orthorhombic Ni3 O4 (space group Cmmm), biaxial ε∥ = +1.5%, (001) plane by PET-OMAD-S (machine-learned potential) => volume 9.4 Å³/atom
monoclinic Cr2 N4 Nb1 Ti1 (space group P2/m), up-up-down magnetic order by WC => net magnetic moment 0.15 μB/atom
monoclinic Co5 Ir2 (space group C2/m) by r2SCAN => net magnetic moment 1.58 μB/atom
MnFe2B4 (space group Immm) by PBEsol => volume 7.6 Å³/atom
tetragonal Mn6 N2 Sn1 Zn1 (space group P4/mmm), [100] axis strained uniaxially by +3% by PET-OMat-S (machine-learned potential) => volume 11.8 Å³/atom
AuCuBi2O2Se2 (space group P-4m2) by PBEsol => formation energy -0.63 eV/atom
hexagonal Sn1 Te1 (space group P63/mmc), wurtzite-type initial configuration by WC (remark: doubtful: it includes the strain energy of another functional's geometry) => energy relative to the NiAs type structure 117.2 meV/atom
PtAlIn (space group P4/nmm), +1.5% uniaxial strain along [100] by SevenNet-0 (machine-learned potential) => volume 20.1 Å³/atom
S1 Sb2 Sc2 Te5, 2D sheet by HSE06 => computed band gap 1.36 eV
orthorhombic Al1 K1 O2 (space group Pbca), biaxial ε∥ = -0.8%, (001) plane by r2SCAN+rVV10 => mean electron effective mass 0.43 m_e
tetragonal Al2 Ni5 Pt1 (space group I4/mmm) by PBEsol => formation energy -0.50 eV/atom
trigonal Hf4 N6 Nb1 Ti1 (space group P3m1), strained +3.6% in shear between [0001] and [1-100] by PET-OMat-S (machine-learned potential) => energy relative to the unstrained cell 8.067 meV/atom, shear stress 6.452 GPa
trigonal Co1 V2 (space group P-3m1) by PBEsol => volume 11.8 Å³/atom
monoclinic Cu1 Pd1 Rh6 (space group C2/m) by MACE-MPA-0 (machine-learned potential) => formation energy 0.06 eV/atom
orthorhombic O4 Sr1 V2 (space group Cmcm) by optPBE-vdW (remark: doubtful: it includes the strain energy of another functional's geometry) => formation energy -2.63 eV/atom
rhombohedral C3H12InN (space group R3m) by HSE06+D3(BJ) => volume 10.5 Å³/atom